{"compound": "diffusion of the pair of substitutional W and a vacancy on Ta sites along the (11-21) twin boundary in WC-type TaN", "method": "DFT-r2SCAN", "remark": "not checked against measurements; not relaxed in its magnetic state", "energy of the defect at the boundary minus that of the same defect in bulk TaN [eV]": -1.10}